Computed values

At the DFT-PBEsol level, the (010) surface of HfGe2 [Cmcm] (7.4 Å film) shows a surface energy of 1.42 J/m2.

According to r2SCANh, neutral tellurium on the sulfur site (next to 3 Mo) in WMoS2Te2 [P3m1] (24-atom cell) has a calculated widest gap near the Fermi level of 0.919 eV and a calculated gap between filled and empty levels of 0.919 eV.